rev-vdW-DF2//r2SCAN+rVV10 predicts that MoOCl4 adsorbed on a full inhibitor layer of pyridine (bound by pyridine → C5H4N* + ½ H2; 4.5 per nm²) on clean (100)-oriented TiN surface (1.78 nm² cell) (remark: not checked against measurements; the adsorbed precursor is ionized, so this holds only at about one per cell) has an adsorption energy of the intact molecule, negative when bound of -2.27 eV.
r2SCAN-D4//ωB97X-D3(BJ) predicts that Ru(CO)$_3$⁻ formation from gaseous Ru(CO)$_3$(NH$_3$) by electron-induced dipolar dissociation with loss of NH$_3$⁺ (remark: not checked against measurements) has a thermochemical threshold E$_{th}$(0 K) of 9.43 eV.
HISS predicts that an O vacancy in amorphous Ga-Zn oxide (Ga:Zn = 2:1) (168-atom sample no. 8) (remark: a learned potential made the glass; not checked against measurements; corrected for the glass's own relaxation) has a percolation barrier for migration, referenced to the deepest site, charge +2 of 1.76 eV.
ωB97M-V//ωB97X-D3(BJ) predicts that cleavage of free WCl$_5$(OH$_2$)⁺ into WCl$_4$(OH$_2$) and Cl with the charge retained on the Cl fragment (remark: not checked against measurements; a structure keeps a stray imaginary mode) has an energy change on dissociation at 0 K of 7.11 eV.
LAK on r2SCAN geometries predicts that an O atom (bonded to 2 In, 1 Ga and 1 Zn at 1.86 to 2.34 Å) in amorphous InGaZnO4 (defect-free, quenched sample 6) (remark: such values missed their lab check; a learned potential made the glass) has a C_Q (e²qQ/h) of ¹⁷O of -3.43 MHz.
PBEsol on r2SCAN geometries predicts that F on O's site (2.1 Å into the monoclinic HfO2(010) from the electrode's outer plane; nearest its centre are F at 0.0 Å, Hf at 2.1 Å and Ti at 2.2 Å) in a stack of TiN(001)/m-HfO$_2$(010)/TiN(001) stack (remark: atoms' shifts narrowly missed their lab check; one small model of the interface; the stack has a lower, rebuilt form; includes a wider rearrangement of the stack; atoms move off their sites) has an initial-state O 1s XPS shift produced by the defect at a single atomic site 2.8 Å from its center of 0.00 eV, a defect-induced N 1s XPS binding energy shift in the initial-state approximation for the one atom of the lower-valued of 2 types located 2.9 Å from the center of the defect of -0.23 eV, a defect-induced chemical shift of the nitrogen 1s binding energy (initial state, one atom, higher-valued of 2 environments at 2.9 Å from the defect centre) of -0.04 eV, a defect-induced O 1s XPS binding energy shift in the initial-state approximation for the one atom of the lower-valued of 2 types located 3.0 Å from the center of the defect of -0.48 eV, a defect-induced chemical shift of the oxygen 1s binding energy (initial state, one atom, higher-valued of 2 environments at 3.0 Å from the defect centre) of 0.64 eV and an initial-state N 1s XPS shift produced by the defect at a single atomic site 3.0 Å from its center of 0.05 eV.
RPBE//rev-vdW-DF2 predicts that IrH(PF3)2 adsorbed on Ir(111) (remark: the same calculation in rev-vdW-DF2 missed its lab check; some starts fell apart, so it may be short-lived) has a ΔE$_f$ [Ir(s), HF(g), PH$_3$(g), H$_2$(g) reference] of -3.70 eV.
ωB97M-V//ωB97X-D3(BJ) gives gaseous OsS (name: osmium monosulfide) a multiplicity of the most stable spin state of 5.